Simulation summary

With DFT-HSE06, we obtain for Cd on Ga's site next to a vacancy of Ga in wurtzite GaN [P63mc] (remark: Cd_Ga–v_Ga(+1) can rearrange into a lower defect; the host may rearrange around Cd_Ga–v_Ga(+1); Cd_Ga–v_Ga can rearrange into a lower defect) a spin magnetic moment in the +1 charge state of 1 μ_B.
With DFT-HSE06, we obtain for Hf on Si's site next to interstitial Cu in alpha-quartz SiO2 [P3221] a spin magnetic moment in the +2 charge state of 1 μ_B and a spin magnetic moment in the +1 charge state of 0 μ_B.